{"compound": "baddeleyite-type hafnium oxide", "system": "Hᵢ-S_O associate, on the O site with 3 Hf neighbours at a mean 2.08 Å, net spin 0 μB at charge +3 and 1 μB at charge +2", "method": "HISS", "remark": "it has rearranged away from the named sites; a lower electronic state was found; one charge is never the lowest (negative U); the host also self-traps holes; such barriers missed their lab check, and real ones can be far lower", "hole capture barrier E_b (classical, CCD, initial charge state q = +2) [eV]": 0.00, "Marcus-theory energy barrier to hole capture, initial charge +2 [eV]": 0.01}
{"compound": "anatase titanium dioxide", "space_group": "I4₁/amd", "system": "Mn_Ti defect, net spin 3 μB at charge 0 and 4 μB at charge -1", "method": "r²SCAN", "remark": "such barriers missed their lab check, and real ones can be far lower", "electron capture barrier E_b (classical, CCD, initial charge state q = 0) [eV]": 0.06}
{"compound": "HfZrO₄ (HZO)", "space_group": "Pc", "system": "Sr_Hf defect, net spin 1 μB at charge -1 and 0 μB at charge -2", "method": "HSE06", "remark": "one charge is never the lowest (negative U); such barriers missed their lab check, and real ones can be far lower", "electron capture barrier E_b (classical, CCD, initial charge state q = -1) [eV]": 1.12}
{"compound": "4H-silicon carbide", "space_group": "P6₃mc", "system": "P_C-Mg_Si associate, on the quasi-cubic site of C and the quasi-cubic site of Si, net spin 1 μB at charge 0 and 0 μB at charge -1", "method": "HISS", "remark": "from an extrapolated curve; such barriers missed their lab check, and real ones can be far lower", "hole capture barrier E_b (classical, CCD, initial charge state q = -1) [eV]": 0.28}
{"compound": "beta-gallium oxide", "space_group": "C2/m", "system": "P_O defect, on the O site with 3 Ga neighbours at a mean 1.91 Å, net spin 1 μB at charge +2 and 0 μB at charge +1, in a metastable form at charge +1", "method": "HISS", "remark": "one charge is never the lowest (negative U); such barriers missed their lab check, and real ones can be far lower", "electron capture barrier E_b (classical, CCD, initial charge state q = +2) [eV]": 0.37, "Marcus barrier height for electron trapping at the defect with charge +2 [eV]": 0.33}